DFT results

| Crystal | System | Functional | Remark | E$_{onset}$(with defect) − E$_{onset}$(without defect) for the same atom's O K-edge absorption [eV] | Shift of the intensity-weighted mean energy of the O K-edge absorption vs. the same atom with the defect absent [eV] |
|---|---|---|---|---|---|
| amorphous InGaZnO4 | O atom (neighbours Ga at 1.89 Å (which has 4 O), Zn at 2.00 Å (4 O), Zn at 2.12 Å (4 O), Zn at 2.13 Å (4 O); 2.41 Å from the defect) at an O vacancy (charge 0; the missing O was bonded to 1 In and 3 Zn; nearest metals In at 1.5 Å, Zn at 2.0 Å, Zn at 2.1 Å, Zn at 2.2 Å and Ga at 3.9 Å) | LAK with a full core hole on r2SCAN geometries | such values missed their lab check; a learned potential made the glass | -0.11 | -0.14 |